compound & symmetry & theory & remark & result \\
\hline
RbTmSeS & R3m & HSE06 & 4f levels left out & calculated VBM–CBM gap 2.88 eV \\
Cs2K3TlCl6 & C2/m & r2SCAN+rVV10 & - & mean Bader charge on cesium atoms 0.84 e; mean Bader charge on potassium atoms 0.85 e; mean Bader charge on thallium atoms 0.73 e; mean Bader charge on chlorine atoms -0.83 e \\